According to HSE06, a random solid solution of BP0.631As0.369 (F-43m) has a computed band gap of 1.89 eV.